According to r2SCAN+rVV10, a wurtzite Al0.86B0.14N(0001) capacitor with Ru(0001) electrodes under short-circuit boundary conditions (8-cation-plane film with zigzag chains of the minority cation, hcp Ru strained to the film lattice, single domain, counting planes from the interface P is directed away from) (remark: not checked against measurements; an interface reacted) has a mean Bader charge per cation in cation plane 7 of 2.36 e and a mean Bader charge per cation in cation plane 8 of 2.24 e.
At the r2SCAN+rVV10 level, the reaction Si-OH + H2S → Si-SH + H2O of one molecule with one Si-OH bond in amorphous SiO2 with one OH group per six Si atoms (Si36O75H6 model) (for a representative 1.61 Å bond between the Si under attack (bound to 4 O) and the leaving-group O (bound to 1 H and 1 Si, bond angle 120°)) (remark: this method missed its lab check on reaction energies; the glass is a bond-switching model) shows an energy of reaction (referenced to the free gas and pristine glass, with the byproduct desorbed to the gas phase, negative when favorable) of 0.68 eV.
According to r2SCAN+rVV10, a free-standing (101) film of 8 cation layers cut from monoclinic (P21/c) HfO2 (with 3 H2O taken up on each face per 41 Å² cell) (remark: not checked against measurements; sensitive to the arrangement of H; the k-mesh can miss a band edge) has an E_vac − E_CBM(bulk) averaged over both faces of 1.52 eV.
At the rev-vdW-DF2 level, H2O2_ad on the iridium (111) facet already bearing Cp ligands at a surface density of 1.9 nm⁻² (cell cross-section 1.61 nm^2) (remark: the layer has a lower arrangement that the search missed) shows a net Bader charge of the adsorbate of -0.06 e, an adsorption-induced work function change of 0.17 eV and a highest unscaled harmonic adsorbate frequency ω_max of 3355 cm-1.
According to HSE06 on r2SCAN geometries, InAlP2 (P-4m2) with O on 6.25% of the P sites (1.4×10²¹ cm⁻³) (ordered alloy, periodic array of neutral dopants, at the undoped r2SCAN lattice, no spin-orbit coupling) (remark: not checked against measurements) has a host-core-aligned shift of the valence band maximum (VBM) with doping of -0.110 eV, a spectral weight retained by the valence band edge of 80 %, an O character of the VBM of 1.2 %, an energy of the minority-spin valence band edge relative to the majority-spin edge of 0.024 eV, a CBM shift upon doping, with host-core alignment of 0.139 eV and a retained spectral weight at the conduction band minimum (CBM) of 75 %.
At the HSE06 level, B on O's site in ZrSiO4 [I41/amd] (remark: a charge may not be stable; the host's gap may be too narrow) shows a (3+/2+) thermodynamic transition level above the valence band edge of 3.71 eV, a (3+/2+) thermodynamic transition level below the conduction band edge of 2.75 eV, a (2+/+) thermodynamic transition level above the valence band edge of 3.79 eV and a (2+/+) thermodynamic transition level below the conduction band edge of 2.66 eV.
At the r2SCAN+rVV10 level, a bilayer of GaSe-type Ga2SeTe (Se-Ga-Ga-Te from the bottom) sliding from AbbA BaaB to AbbA CbbC stacking (atomic planes listed from the bottom, A/B/C for anions and a/b/c for cations) shows a lattice constant a (taken from the isolated layer and kept fixed) of 3.914 Å.
At the r2SCAN on r2SCAN+rVV10 geometries level, intact adsorbed HfF4 on amorphous Si2N2O with 1.7 NH2, 3.4 OH and 3.4 NH per nm² (coverage 0.85 per nm²) (remark: one small patch, and a learned potential made the glass; the surface is metastable, as it has a lower form) shows a change in the vacuum energy level from the adsorbate-free to the adsorbate-covered surface of 1.30 eV.
According to r2SCAN + a Boltzmann size-effect model, MoCo2B4 [Immm] (single-crystalline, (111) top surface, I ∥ [1-10], specularity parameter p = 0 at all surfaces) (remark: not checked against measurements; its bulk resistivity comes from a calculation that missed its lab check) has a square-wire resistivity at 295 K and 5 nm linewidth of 34.9 μΩ cm, a square-wire resistivity at 295 K and 10 nm linewidth of 22.2 μΩ cm and a square-wire resistivity at 295 K and 20 nm linewidth of 15.7 μΩ cm.
According to r²SCAN, B(i) diffusion in NbSi2 [P6222] (remark: not checked against measurements; by separate channels that join only at a higher energy) has an Em in the (001) plane (w/o ZPE) of 2.24 eV and an Em in the (001) plane (incl. ZPE) of 2.20 eV.
At the DD-PBE0 level, an O vacancy holding two H in amorphous InGaZnO4 of low density (4.75 g/cm³) (mean over sites) (remark: a learned potential made the glass; not checked against measurements) shows a (2+/0) thermodynamic transition level below the conduction band edge of 0.51 eV.
At the HSE06 on r2SCAN geometries level, an O atom (bonded to 4 In; 3.90 Å from the defect) at an O vacancy with one H 3.3 Å away (charge -1; as H on metal; the missing O was bonded to 3 In; the metals nearest to the vacant site are In at 1.4 Å, In at 1.9 Å, In at 2.3 Å, In at 3.1 Å and In at 3.8 Å) in amorphous In2O3 (remark: such values missed their lab check; a learned potential made the glass; metals trap two of the electrons, and in HSE06 such forms are almost never as stable as charge +1) shows a ¹⁷O C_Q of 2.88 MHz.